DFT results

revPBE+D3(BJ) predicts that Ga6PN5 (P31m) (remark: doubtful: it includes the strain energy of another functional's geometry) has a mixing energy relative to GaN and GaP in the P63mc structure of 93.57 meV atom⁻¹. PBE gives trigonal Ga4PN3 (P3m1) (remark: doubtful: the cell and its end members may not have kept one structure) a mixing energy relative to GaN and GaP in the P63mc structure of 190.6 meV atom⁻¹.